DFT results

When the asymmetric 61.9° grain boundary (1 -5 5)/(-7 -1 1) (Σ17) in fcc Au is calculated with DFT (PBEsol) (remark: not checked against measurements), the grain boundary energy is 0.37 J/m². We ran DFT (PBEsol) on the Σ15 (5-12)[11-2] symmetric tilt grain boundary in bcc Mo (remark: the same calculation in r2SCAN missed its lab check) and found that its grain boundary energy is 2.108 J/m². When the (021) twin boundary in monoclinic ZrO2 is calculated with r2SCAN meta-GGA (remark: not checked against measurements; a lower structure may exist; may depend on the cell's size), the grain boundary energy is 1.441 J/m² and the excess volume per unit area is 0.13 angstrom. When the Σ37 (743)[-111] symmetric tilt grain boundary in CsCl-type RhAl is calculated with DFT (PBEsol) (remark: not checked against measurements; may depend on the cell's size), the grain boundary energy is 1.222 J/m². When the Σ75 (7-51)[11-2] symmetric tilt grain boundary in diamond-cubic Si is calculated with HSE06 hybrid DFT (remark: not checked against measurements), the grain boundary energy is 0.498 J/m². When the asymmetric 27.8° grain boundary (2 -8 7)/(-10 4 1) (Σ13) in fcc Cu is calculated with r2SCAN meta-GGA (remark: not checked against measurements; sensitive to the k-points), the grain boundary energy is 0.81 J/m². We ran DFT (PBEsol) on the Σ5 (210)[001] symmetric tilt grain boundary in fluorite CoSi2 (remark: not checked against measurements; may include another fault beside the boundary; a lower structure may exist) and found that its grain boundary energy is 0.839 J/m². When the Σ19 (116)[1-10] symmetric tilt grain boundary in fcc Al is calculated with DFT (PBEsol) (remark: the same calculation in r2SCAN missed its lab check; a lower structure may exist), the grain boundary energy is 0.507 J/m². We ran DFT (PBEsol) on the Σ9 (221)[1-10] symmetric tilt grain boundary in diamond-cubic Ge (remark: not checked against measurements) and found that its grain boundary energy is 0.158 J/m². We ran RPBE on the (012) twin in C54 TiSi2 (axis convention a < b < c (shortest to longest)) (remark: not checked against measurements) and found that its grain boundary energy is 1.324 J/m². When the (41-51) twin boundary in hcp Ru is calculated with r2SCAN meta-GGA (remark: this method missed its lab check), the grain boundary energy is 2.239 J/m² and the excess volume per unit area is 0.33 angstrom. When the Σ19 (331)[1-10] symmetric tilt grain boundary in rock-salt TiC is calculated with r2SCAN meta-GGA (remark: not checked against measurements), the grain boundary energy is 2.05 J/m² and the excess volume per unit area is 0.34 angstrom.